When the Ru(10-11)-mediated conversion of the SiOC(CH3)(CHC(CH3)(O)) adsorbate to acetylacetonate and Si adspecies (acac: acetylacetonate) is calculated with optB88-vdW//rev-vdW-DF2 (remark: not checked against measurements), the reaction energy (each species adsorbed separately) is -0.39 eV.
When Ga(acac)3 adsorbate on a clean Cu(111) slab (coverage 0.67 per nm², intact) is calculated with r²SCAN+rVV10, the shortest bond from adsorbate O to surface Cu is 2.32 Å, the largest change in C-O bond length on adsorption is 0.030 Å, the largest change in Ga-O bond length on adsorption is 0.023 Å and the largest change in C-C bond length on adsorption is -0.012 Å.
When randomly placed interstitial O atoms in Mo [Im-3m] (3.0 per 100 lattice sites) is calculated with r²SCAN on PBEsol geometries, the rough share of the projected density of states at the Fermi level (on Mo) is 99 % and the rough share of the projected density of states at the Fermi level (on O) is 1 %.
When Al0.75Sc0.25N (wurtzite), La content 8.33% of cation sites ((0001) film at +1% biaxial strain, one quasi-random Al32Sc12La4N48 cell) is calculated with r²SCAN+rVV10, the density is 3.772 g/cm³, the effective polar phonon frequency (perpendicular to c) is 543 cm-1 and the effective polar phonon frequency (along c) is 434 cm-1.
We ran ωB97M-V/SMD//B3LYP-D4 on the aqueous oxidation of the Ge-H bond of Ge(GeH3)(OH)2-H (a cluster model of germanium) by H2O2 (3 further explicit waters, etchant at 1 mol/L, one-step oxidation) (remark: this method missed its lab check; B3LYP-D4 and ωB97M-V disagree, so the saddle may be misplaced; probably too high, as this functional overestimates saddles with a long O-O bond; ωB97M-V's barriers for Ge and SiGe are far above those from measured etch rates) and found that its gas-phase electronic part of the Gibbs energy barrier at 25 °C is 46.4 kJ/mol, its continuum solvation part of the Gibbs energy barrier at 25 °C is 65.0 kJ/mol, its zero-point part of the Gibbs energy barrier at 25 °C is -3.1 kJ/mol, its thermal enthalpy part of the Gibbs energy barrier at 25 °C is -0.9 kJ/mol and its entropic (-TΔS) part of the Gibbs energy barrier at 25 °C is 54.6 kJ/mol.
We ran PBEsol on r²SCAN+rVV10 geometries on rutile TiO2 ((111) film at -2% biaxial strain, space group C2/m, the ideal rutile cell's axes a ≤ b) (remark: not checked against measurements) and found that its mean Born effective charge of Ti along a is 6.43 e, its mean Born effective charge of Ti along b is 6.43 e, its mean Born effective charge of Ti along c is 7.56 e, its mean Born effective charge of O along a is -3.22 e, its mean Born effective charge of O along b is -3.22 e and its mean Born effective charge of O along c is -3.78 e.
We ran PBEsol ΔSCF on HSE06 geometries on a Si atom (bonded to 1 O at 1.68 Å and 3 Si at 2.38 to 2.59 Å; 1.4 Å from the defect's centre; 0.4 Å into the Si0.75Ge0.25 from the interface) at an O vacancy (charge 0; 0.7 Å into the amorphous SiO2 from the interface) in a stack of SiO2 on Si0.75Ge0.25(001) strained to Si (remark: atoms' shifts narrowly missed their lab check; one small model of the interface; the alloy is an ordered stand-in; the frozen core made Si's shifts 12% too large in test molecules) and found that its core-level Si 2p binding-energy shift (relative to the mean line inside the Si0.75Ge0.25 without the defect) is 1.43 eV, its initial-state part of the Si 2p shift (relative to the mean line inside the Si0.75Ge0.25 without the defect) is 1.11 eV and its final-state (screening) part of the Si 2p shift (relative to the mean line inside the Si0.75Ge0.25 without the defect) is 0.32 eV.
When the formation of neutral [SeO(OH)2] and H⁺ from the [Se(OH)3]⁺ cation in water is calculated with PBE0-D3(BJ)/SMD//B3LYP-D4 with no outer waters and a literature proton hydration energy (remark: the same calculation in ωB97M-V/SMD missed its lab check; the method's mean absolute error on like measurements is 4.1 log units), the pKa at 25 °C is -7.0.
When an O atom (in a molecule with no bond to the surface; bonded to C and Si; one of 3 alike) of intact adsorbed Si(nPr)(OMe)3 on amorphous SiO2 with 4.1 Si-CH3 per nm² (coverage 0.69 per nm²) is calculated with r²SCAN ΔSCF on r²SCAN+rVV10 geometries (remark: its lab check passed, but had no case like this; one small patch, and a learned potential made the glass), the core-level O 1s binding energy (from the vacuum level of the adsorbate-free surface, calibrated to one measured line) is 537.13 eV, the core-level O 1s binding-energy shift (relative to the substrate's own line) is -0.21 eV, the initial-state part of the O 1s shift (relative to the substrate's own line) is -0.55 eV and the final-state (screening) part of the O 1s shift (relative to the substrate's own line) is 0.34 eV.
We ran LAK + Landauer transport on substitutional Al on the Ni site at the Σ5(210)[001] symmetric tilt grain boundary of CsCl-type NiAl (5.45 solute atoms per nm²) (remark: the same calculation in r2SCAN missed its lab check on pure metals' clean boundaries; the solute changed the boundary's structure; may not be converged) and found that its specific resistance added to the clean boundary's is 0.269 fΩ m², its specific resistance is 1.12 fΩ m², its mean electron reflection probability is 53.2 % and its Landauer conductance per area is 0.4747 ×10¹⁵ S/m².
We ran LDA on r²SCAN+rVV10 geometries on a capacitor stack at 0 V (film: wurtzite Al0.67Sc0.33N (0001), both electrodes: B-terminated TiB2 (0001)) (8 cation planes thick, ordered alloy with zigzag chains of the rarer cation, AlB2-type TiB2 strained to fit the film, abrupt single-domain model) (remark: the same calculation in r2SCAN+rVV10 missed its lab check; the electrode is strained by up to 6.8%; an electrode reconstructed; includes any change in the interface's bonding) and found that its change in the electron barrier on polarization switching (pointing away from the electrode minus toward it) is -1.28 eV.
When the gas-phase reaction WOBr3 → WOBr2 + Br is calculated with a collision-limit estimate on ωB97M(2)//PBE0-D3(BJ) with Lindemann falloff (remark: not checked against measurements; a ground state's spin is unsure), the log10 of an upper bound on the rate constant in s⁻¹ (300 °C, in 100 Pa of N2) is -12.5.
We ran r2SCAN on a Si dangling bond (backed by three Si, a centre of the Pb family) near the interface of SiO2 layer on Si(111) (0.8 Å into the Si from interface 2) (remark: one site in one model; shallow levels aren't counted) and found that its stable charge with the Fermi level at the VBM of Si is 0.00 e and its stable charge with the Fermi level at the CBM of Si is -1 e.
When an O atom (bonded to 2 Ga and 1 Zn; 2.37 Å from the defect) at interstitial H (charge -1; as a hydroxyl; nearest metals In at 2.6 Å, Zn at 2.6 Å, Ga at 3.0 Å, Ga at 3.0 Å and Ga at 3.1 Å) in amorphous InGaZnO4 of low density (5.24 g/cm³) is calculated with LAK on r²SCAN geometries (remark: such values missed their lab check; a learned potential made the glass; metals trap two of the electrons, and in HSE06 such forms are almost never as stable as charge +1), the quadrupole coupling C_Q of ¹⁷O is -3.03 MHz.
We ran detailed balance with unit sticking on rev-vdW-DF2 on surface-bound Al(N(CH3)2)Cl2 on RuAl (100), Al-terminated (remark: this method missed its lab check on binding energies) and found that its log10 of the desorption rate constant in s⁻¹ (200 °C) is -11.3, its log10 of the desorption rate constant in s⁻¹ (300 °C) is -6.1 and its log10 of the desorption rate constant in s⁻¹ (400 °C) is -2.5.
We ran r²SCAN-D4//ωB97X-D3(BJ) on the gas-phase EI fragmentation ReCl2 + e⁻ → [ReCl]⁺ + Cl + 2e⁻ (remark: not checked against measurements) and found that its thermochemical threshold energy at 0 K is 12.43 eV.
When one CO molecule in porous organosilicate glass (SiCOH) with a CH3:Si ratio of 2:3 (Si27C18O45H54 model) (at one cell's bottleneck, centred 2.93 Å from the nearest atom of the undisturbed glass, closest contact C to H 2.85 Å) is calculated with PBE0-D3(BJ) on r²SCAN+rVV10 geometries (remark: not checked against measurements; the glass is a bond-switching model; what the saddle joins is unconfirmed; a lower path may be missing; the top is approximate, as no saddle converged), the barrier to permeation (highest point of the easiest path through the glass, relative to the free gas) is -0.15 eV and the barrier to diffusion (highest point of the easiest path through the glass, relative to the lowest site) is 0.10 eV.
When orthorhombic Ni2Si is calculated with r2SCAN (remark: not checked against measurements), the squared Drude plasma energy (along a) is 19.9 eV², the squared Drude plasma energy (along b) is 20.5 eV² and the squared Drude plasma energy (along c) is 17.8 eV².
We ran r2SCAN on B on Al's site next to a vacancy of Al in wurtzite AlN [P63mc] (charge -3, atom: B with 4 N at 1.50 to 1.76 Å, part of the defect) and found that its Bader charge of B (ground state) is 2.14 e.
We ran r2SCAN on aluminum hopping between interstitial positions in o-HfO2 [Pca2_1, No. 29] (path: the lowest for long-range travel along one line, charge +1) (remark: a rival form or path lies close; it may have changed its form; not checked against measurements) and found that its migration barrier at a hydrostatic volume change of +1.5% is 2.030 eV and its migration barrier at +1% strain under uniaxial stress along [100] is 2.023 eV.
We ran ωB97M-V with measured sublimation enthalpies and rev-vdW-DF2's formation energy of the solid on the reaction Pt(CH3)3Cp(g) + 1/3 Si3H8(g) → PtSi(s) + CpH(g) + 3/2 C2H4(g) + 7/3 H2(g) (remark: this method missed its lab check) and found that its reaction enthalpy at 298 K is -2.08 eV.
We ran HSE06 on r²SCAN+rVV10 geometries on polar orthorhombic (Pca21) Hf0.5Zr0.5O2 with Al on 6.25% of the cation sites and compensating vacancies on 1.56% of the O sites ((001) film at -1% biaxial strain, one quasi-random Hf15Zr15Al2O63 cell, uniform polarization reversal with oxygen crossing the cation planes, through Pbcm) (remark: not checked against measurements) and found that its switching barrier is 162.3 meV per formula unit.
When wurtzite-type GaN with magnesium substituted on 12.5% and zirconium on 12.5% of the cation sites (stress-free, one quasi-random Ga36Mg6Zr6N48 cell, uniform polarization reversal through the layered hexagonal structure) is calculated with PBEsol (remark: the same calculation in r2SCAN+rVV10 missed its lab check; real films switch at far lower fields), the intrinsic coercive field from the path's steepest slope (forward) is 22.9 MV/cm and the intrinsic coercive field from the path's steepest slope (backward) is 24.0 MV/cm.
We ran rev-vdW-DF2 on Co(EtCp) adsorbed on Co(0001) and found that its shortest bond from adsorbate Co to surface Co is 2.26 Å, its longest C-C bond length within the adsorbate is 1.52 Å and its longest Co-C bond length within the adsorbate is 2.13 Å.
We ran scalar-relativistic CCSD(T) on the Ti–Pb pair (neutral atoms, isolated) (lowest electronic state found, spin-unrestricted) (remark: unlike r2SCAN's) and found that its net number of unpaired spins (1.8 Å apart) is 0.00, its net number of unpaired spins (2 Å apart) is 0.00 and its net number of unpaired spins (2.2 Å apart) is 2.
When an O atom (bonded to 2 In and 2 Zn; 2.76 Å from the defect) at interstitial H (charge -1; as a hydroxyl; nearest metals In at 2.5 Å, Zn at 2.6 Å, In at 2.7 Å, In at 2.7 Å and In at 3.0 Å) in amorphous multicomponent oxide with In, Ga and Zn cations in a mole ratio of 4:1:1 is calculated with r2SCAN (remark: not checked against measurements; a learned potential made the glass; it may ionize in a larger cell; metals trap two of the electrons, and in HSE06 such forms are almost never as stable as charge +1; without the cell's charged background, about 0.2 eV higher per unit of positive charge; with the core hole its sign may differ), the initial-state O 1s binding-energy shift (relative to its element's mean in the defect-free film) is -0.55 eV and the initial-state O 1s binding-energy shift (relative to the same atom without the defect) is -0.27 eV.
When the aqueous cleavage of the Si-N bond of Si(NH2)3-N(SiH3)2 (a cluster model of silicon nitride) by H2SO4 (3 further explicit waters, etchant at 1 mol/L, its parts already together, associative path) is calculated with ωB97M-V/SMD//B3LYP-D4 (remark: this method missed its lab check; probably overstates the barrier, as another protonated group would leave first; ωB97M-V's Si-N barriers are far below those from measured etch rates), the Gibbs energy barrier at 25 °C (largest rise from the reactants or any minimum reached first) is 83.3 kJ/mol and the log10 of the Eyring rate per bond in s⁻¹ (25 °C, 1 mol/L of preassociated etchant) is -1.8.
When the CrF2 + F⁻ channel of DEA to gaseous CrF3 is calculated with PBE0-D3(BJ)//ωB97X-D3(BJ) (remark: not checked against measurements), the thermochemical threshold energy at 0 K is 1.34 eV.
When an unsupported Ø 1.06 nm nanowire with [010] axial orientation, made of RhSi [Pnma, No. 62] (20 atoms per repeat, as Rh10Si10, 300 K, current along the wire, by projection on atomic spheres) is calculated with r2SCAN (remark: partly reconstructed from the ideal cut; another spin state competes), the share of the ballistic conductance (on the undercoordinated atoms) is 77.0 %.
We ran DD-RSH-CAM on antimony incorporated on the aluminum sublattice (SbAl) in Al7InN8 [Cm, No. 8] (an ordered alloy, on the 2a site with 4 N neighbours at a mean 1.91 Å) (remark: a charge may not be stable) and found that its transition level above valence band (-1/-2) is 5.11 eV and its transition level below conduction band (-1/-2) is 0.11 eV.
We ran ωB97M-V//ωB97X-D3(BJ) on the gas-phase dissociative ionization e⁻ + SiCl3(NHMe) → SiCl3⁺ + NHMe + 2 e⁻ (remark: not checked against measurements) and found that its thermochemical threshold energy at 0 K is 12.25 eV.
We ran ωB97M-V//PBE0-D3(BJ) on gaseous TiMe and found that its ground-state spin multiplicity is 4.